First-principles data

- Ca2HfNbAs4 [P2/m]: r2SCAN single-crystal elastic constant C11 153 GPa, single-crystal elastic constant C12 40.1 GPa, single-crystal elastic constant C13 55.4 GPa, single-crystal elastic constant C22 154 GPa, single-crystal elastic constant C23 55.1 GPa, single-crystal elastic constant C33 142 GPa
- Ni12SiB5 [Immm]: r2SCAN single-crystal elastic constant C44 58.7 GPa, single-crystal elastic constant C55 102 GPa, single-crystal elastic constant C66 119 GPa
- RuSi4P4 [P1]: r2SCAN single-crystal elastic constant C24 31.7 GPa, single-crystal elastic constant C25 -17.6 GPa, single-crystal elastic constant C26 -13.8 GPa, single-crystal elastic constant C34 -13.6 GPa, single-crystal elastic constant C35 18.3 GPa, single-crystal elastic constant C36 6.3 GPa
- Ba3TaN3Cl2 [P63cm]: r2SCAN single-crystal elastic constant C11 104 GPa, single-crystal elastic constant C12 39.7 GPa, single-crystal elastic constant C13 34.0 GPa, single-crystal elastic constant C33 100 GPa, single-crystal elastic constant C44 25.3 GPa